DFT results

| Formula | Space group | System | Method | Remark | Net magnetic moment [μB/atom] |
|---|---|---|---|---|---|
| MnCo₃Ga₄ | P4/mmm, no. 123 | (110) face, 5.9 Å thin film | HSE06 hybrid DFT | doubtful | 1.11 |
| HfVSe3Te | Pm | - | mTASK | - | 0.22 |
| MnCoB₂ | Pmc2₁, no. 26 | (010) face, 11.9 Å thin film | r2SCAN meta-GGA | - | 0.87 |
| MnPSe₄ | C2/m, no. 12 | - | GAM | - | 0.41 |
| ErCo₂Si₂ | I4/mmm, no. 139 | - | DFT (PBEsol) | - | 0.51 |
| FeIr₂Pd | R3̄m, no. 166 | (112̄0) face, 6.7 Å thin film | r2SCAN meta-GGA | - | 0.90 |
| MnAu8Cu2 | C2/m | - | BEEF-vdW | - | 0.38 |
| V₃Mn₂Al₂ | R3̄m, no. 166 | (101̄1) face, 7.0 Å thin film | DFT (PBEsol) | - | 0.32 |
| Fe2CoGe | F-43m | (110) surface, 8.0 Å film | r2SCAN meta-GGA | - | 1.67 |
| Li₂UN₂ | P3̄m1, no. 164 | - | r2SCAN meta-GGA | - | 0.40 |
| Fe3Pt2Pd | - | (101) film, about 10 Å thick ({301} on the underlying tetragonal axes), with Co for the outermost Pt | r2SCAN meta-GGA | - | 1.90 |
| Sr2IrCo | R3m | - | r2SCAN meta-GGA | - | 0.55 |
| Nb₂Co₃Zn₂ | R3̄m, no. 166 | (0001) face, 12.6 Å thin film | DFT (PBEsol) | - | 0.08 |
| tolbachite (copper(II) chloride) | - | - | DFT-LDA | - | 0.33 |
| Cd3MnS2Se2 | C2/m | - | HSE06 hybrid DFT | - | 0.62 |
| praseodymium oxysulfide | P3̄m1, no. 164 | - | HSE06 hybrid DFT | - | 0.80 |
| manganese disilicide | I4/mmm, no. 139 | (001) face, 3.7 Å thin film | HSE06 hybrid DFT | - | 1.14 |
| LiFeHf₂O₆ | R3, no. 146 | - | r2SCAN meta-GGA | - | 0.50 |
| IrCo | - | (010) film, about 8 Å thick ({0001} on the underlying hexagonal axes), with Pt for the outermost Co | DFT (PBEsol) | - | 0.40 |
| HfVZrCrN4 | Pmm2 | - | HSE06 hybrid DFT | - | 0.64 |
| Zr₂VN₃ | Immm, no. 71 | - | r2SCAN meta-GGA | - | 0.33 |
| ZnMoF6 | C2/m | sheet, 1 layer | HSE06+SOC | - | 0.25 |
| KSmS₂ | R3̄m, no. 166 | - | HSE06 hybrid DFT | - | 1.25 |
| Hf₃TaMn₄ | P4/mmm, no. 123 | (110) face, 10.9 Å thin film | DFT-LDA | - | 0.48 |
| NaFe₂Sb₂ | I4/mmm, no. 139 | - | DFT (PBEsol) | - | 0.82 |
| TiSiSb | - | (100) film, about 9 Å thick (on the ordered crystal's own axes), with V for the outermost Ti | r2SCAN meta-GGA | - | 0.24 |
| TiV₅Ag₈ | Amm2, no. 38 | - | r2SCAN meta-GGA | doubtful | 0.58 |
| monoclinic wolframite-type copper tungstate | P2/c, no. 13 | (010) face, 16.6 Å thin film | HSEsol | not the ground state | 0.17 |
| WMn₂Si | Fm3̄m, no. 225 | (110) face, 4.1 Å thin film | WC | - | 0.58 |
| Ti₆CuTe₂ | - | film with its surfaces parallel to the (101̄0) planes, ≈12-Å-thick layer with the outermost Ti substituted by Hf, indices in the ordered crystal's lattice basis | DFT (PBEsol) | - | 0.17 |
| TaCo₃ | I4/mmm, no. 139 | (100) face, 9.0 Å thin film | HSE12s | - | 1.23 |
| BaPbUCoO₆ | F4̄3m, no. 216 | - | OFR2 | - | 0.10 |